Simulation summary

At the SevenNet-l3i5 (machine-learned potential) level, NbW₂AlC₂ [P6₃/mmc, #194] shows a bulk modulus K of 236 GPa.